Calculated properties

Formula; System; Theory; Remark; Homogeneous-switching coercive field from the path's steepest slope, forward [MV/cm]; Intrinsic switching field from the maximum slope of the energy path, backward [MV/cm]
HfO₂ (polar orthorhombic Pca2₁) doped with Mg on 3.12% of the cation sublattice and charge-balanced by vacancies on 1.56% of O sites; ε = +1% (biaxial), (111) film, Hf₃₁MgO₆₃ SQS supercell, uniform P reversal, oxygen moving across the cation planes via a Pbcm structure; DFT (PBEsol); "the same calculation in r2SCAN+rVV10 missed its lab check; real films switch at far lower fields"; 19.3; 17.9